Computed values

Task: estimate the r²SCAN+rVV10//rev-vdW-DF2 result for an adlayer of SiH on Rh(211) (1.07 nm² cell) (remark: the slab's lower magnetic state isn't used).
Answer: E_f per adsorbate at 0.9 nm⁻² (average, referenced to SiH4(g) and H2(g)) -2.93 eV, E_f per adsorbate at 3.7 nm⁻² (average, referenced to SiH4(g) and H2(g)) -2.84 eV, E_f per adsorbate at 5.6 nm⁻² (average, referenced to SiH4(g) and H2(g)) -2.65 eV, E_f per adsorbate at 7.5 nm⁻² (average, referenced to SiH4(g) and H2(g)) -2.43 eV, E_f per adsorbate at 9.4 nm⁻² (average, referenced to SiH4(g) and H2(g)) -2.29 eV and E_f per adsorbate at 11.2 nm⁻² (average, referenced to SiH4(g) and H2(g)) -2.16 eV

Task: estimate the r²SCAN+rVV10 result for an inhibitor layer of HCOOH (bound by HCOOH → CHO2* + ½ H2) on Mo (110), bare (surface cell area 1.54 nm²) (remark: this method missed its lab check on layers' densities and losses).
Answer: reaction energy per additional molecule on increasing the coverage from 0 to 0.7 nm⁻² -2.39 eV, reaction energy per additional molecule on increasing the coverage from 0.7 to 1.3 nm⁻² -2.46 eV, reaction energy per additional molecule on increasing the coverage from 1.3 to 2 nm⁻² -2.29 eV, reaction energy per additional molecule on increasing the coverage from 2 to 2.6 nm⁻² -2.45 eV, reaction energy per additional molecule on increasing the coverage from 2.6 to 3.9 nm⁻² -2.24 eV and reaction energy per additional molecule on increasing the coverage from 3.9 to 5.2 nm⁻² -2.22 eV

Task: estimate the PBE0-D3(BJ) result for gaseous Ir(allyl)(C2H4)2.
Answer: μ 0.58 D, HOMO level -5.81 eV, computed ΔE_HOMO-LUMO 4.98 eV, ZPE 473.8 kJ/mol, standard absolute molar entropy, 298 K 405 J/(mol K) and harmonic wavenumber of the strongest infrared band 1240 cm-1

Task: estimate the ωB97M(2)//PBE0-D3(BJ) result for the gas-phase reaction BMe2(OEt) → BHMe2 + MeCHO (remark: not checked against measurements).
Answer: enthalpy of reaction at 298 K 207.7 kJ/mol